DFT results

gaseous V(NMe2)2, name: bis(dimethylamido)vanadium / ωB97X-D3(BJ) / V–N distance (center to ligand): 1.877 angstrom / N–V–N angle: 141 °
gaseous V(NH2)2⁻, quintet, anion of: diamidovanadium / ωB97X-D3(BJ) (remark: a ground state's spin is unsure; the ion may have a lower form) / V–N distance (center to ligand): 1.986 angstrom / N–V–N angle: 144 °
gaseous V(NMe2)4, name: tetrakis(dimethylamido)vanadium / ωB97X-D3(BJ) / V–N distance (center to ligand): 1.853 angstrom / smallest angle subtended at vanadium by two bonded nitrogen atoms: 109 ° / largest angle subtended at V by two N atoms: 110 °
gaseous V(NtBu)(OtBu)3 / PBE0-D3(BJ) / V-N internuclear separation (center-ligand): 1.623 angstrom / V-O internuclear separation (center-ligand): 1.761 angstrom / q(V) of the central atom, IAO: 1.38 e / Bader charge of the central V atom: 2.20 e
gaseous V(NEtMe)2⁻, quintet, anion of: bis(ethylmethylamido)vanadium / ωB97X-D3(BJ) / V–N distance (center to ligand): 1.986 angstrom / N–V–N angle: 128 °
gaseous V(NEtMe)4⁺, singlet, cation of: tetrakis(ethylmethylamido)vanadium / ωB97X-D3(BJ) / V–N distance (center to ligand): 1.792 angstrom / smallest angle subtended at vanadium by two bonded nitrogen atoms: 108 ° / largest angle subtended at V by two N atoms: 112 °